Simulation summary

* lanthanum nickel germanide (La3Ni7Ge4) [C2/m, #12]: r2SCAN meta-GGA absorption of a small sphere in water (400 to 700 nm) 17 μm²/μm³, absorption of a small sphere in water (700 to 1350 nm) 4.9 μm²/μm³
* HfZrFeRu [F-43m]: r2SCAN meta-GGA absorption of a small sphere in water (400 to 700 nm) 9.6 μm²/μm³, absorption of a small sphere in water (700 to 1350 nm) 5.1 μm²/μm³
* Pt4CuAl3 [I4/mmm]: r2SCAN meta-GGA absorption of a small sphere in water (400 to 700 nm) 17 μm²/μm³, absorption of a small sphere in water (700 to 1350 nm) 5.7 μm²/μm³
* C2GaNb4S [P-6m2, #187]: r2SCAN meta-GGA absorption of a small sphere in water (400 to 700 nm) 15 μm²/μm³, absorption of a small sphere in water (700 to 1350 nm) 5.0 μm²/μm³
* molybdenum chromium gallium carbide (Mo3CrGa2C2) [P3m1, #156]: r2SCAN meta-GGA absorption of a small sphere in water (400 to 700 nm) 12 μm²/μm³, absorption of a small sphere in water (700 to 1350 nm) 4.3 μm²/μm³
* BaNb7O9 [P4/mmm]: r2SCAN meta-GGA absorption of a small sphere in water (400 to 700 nm) 19 μm²/μm³, absorption of a small sphere in water (700 to 1350 nm) 6.2 μm²/μm³
* V6W5Al intermetallic [Cmmm, #65]: r2SCAN meta-GGA absorption of a small sphere in water (400 to 700 nm) 11 μm²/μm³, absorption of a small sphere in water (700 to 1350 nm) 3.3 μm²/μm³
* Ca2Ni2GeSi [P4mm]: r2SCAN meta-GGA absorption of a small sphere in water (400 to 700 nm) 25 μm²/μm³, absorption of a small sphere in water (700 to 1350 nm) 9.7 μm²/μm³
* distrontium silicide (Sr2Si) [P63/mmc, #194]: r2SCAN meta-GGA absorption of a small sphere in water (400 to 700 nm) 18 μm²/μm³, absorption of a small sphere in water (700 to 1350 nm) 3.1 μm²/μm³
* CuAgAl2 intermetallic [Cmcm, #63]: r2SCAN meta-GGA absorption of a small sphere in water (400 to 700 nm) 7.6 μm²/μm³, absorption of a small sphere in water (700 to 1350 nm) 2.6 μm²/μm³
* LaAu8Bi3 intermetallic [R3m, #160]: r2SCAN meta-GGA absorption of a small sphere in water (400 to 700 nm) 12 μm²/μm³, absorption of a small sphere in water (700 to 1350 nm) 3.2 μm²/μm³
* Ni2Rh intermetallic [Cmcm, #63]: r2SCAN meta-GGA absorption of a small sphere in water (400 to 700 nm) 11 μm²/μm³, absorption of a small sphere in water (700 to 1350 nm) 2.9 μm²/μm³
* Br2CrFTl [P4/mmm, #123]: r2SCAN+U+rVV10 absorption of a small sphere in water (400 to 700 nm) 4.1 μm²/μm³, absorption of a small sphere in water (700 to 1350 nm) 0.62 μm²/μm³
* Ni3Ga2 intermetallic [R-3m, #166]: r2SCAN meta-GGA absorption of a small sphere in water (400 to 700 nm) 21 μm²/μm³, absorption of a small sphere in water (700 to 1350 nm) 6.0 μm²/μm³
* ScZn4Al [C2/m]: r2SCAN meta-GGA absorption of a small sphere in water (400 to 700 nm) 12 μm²/μm³, absorption of a small sphere in water (700 to 1350 nm) 4.3 μm²/μm³
* SrMg3Ga2 intermetallic [Immm, #71]: r2SCAN meta-GGA absorption of a small sphere in water (400 to 700 nm) 12 μm²/μm³, absorption of a small sphere in water (700 to 1350 nm) 4.7 μm²/μm³
* BaPd3O4 [Pm-3n]: r2SCAN meta-GGA absorption of a small sphere in water (400 to 700 nm) 23 μm²/μm³, absorption of a small sphere in water (700 to 1350 nm) 6.8 μm²/μm³
* HgPd2PtO6 [Cmmm]: r2SCAN meta-GGA absorption of a small sphere in water (400 to 700 nm) 18 μm²/μm³, absorption of a small sphere in water (700 to 1350 nm) 3.8 μm²/μm³
* AsP2Sc4Se [P2/m, #10]: r2SCAN meta-GGA absorption of a small sphere in water (400 to 700 nm) 12 μm²/μm³, absorption of a small sphere in water (700 to 1350 nm) 7.9 μm²/μm³
* Ca3GaSn12 intermetallic [P4/mmm, #123]: r2SCAN meta-GGA absorption of a small sphere in water (400 to 700 nm) 7.7 μm²/μm³, absorption of a small sphere in water (700 to 1350 nm) 1.4 μm²/μm³
* calcium iridium gallium germanide (Ca3IrGa3Ge2) [P-62m, #189]: r2SCAN meta-GGA absorption of a small sphere in water (400 to 700 nm) 15 μm²/μm³, absorption of a small sphere in water (700 to 1350 nm) 5.0 μm²/μm³
* palladium platinum selenide (PdPt3Se8) [R-3m, #166]: r2SCAN+rVV10 absorption of a small sphere in water (400 to 700 nm) 11 μm²/μm³, absorption of a small sphere in water (700 to 1350 nm) 2.6 μm²/μm³
* TiPt6Al intermetallic [P4/mmm, #123]: r2SCAN meta-GGA absorption of a small sphere in water (400 to 700 nm) 7.8 μm²/μm³, absorption of a small sphere in water (700 to 1350 nm) 2.7 μm²/μm³
* niobium gold boride (Nb2AuB2) [Cmmm, #65]: r2SCAN meta-GGA absorption of a small sphere in water (400 to 700 nm) 13 μm²/μm³, absorption of a small sphere in water (700 to 1350 nm) 5.2 μm²/μm³